With DD-RSH-CAM, we obtain for K2TaBiO6 (Fm-3m) a theoretical band-gap energy of 3.35 eV.

With LDA+SOC, we obtain for MgSiPBi (I212121) a theoretical band-gap energy of 0.00 eV.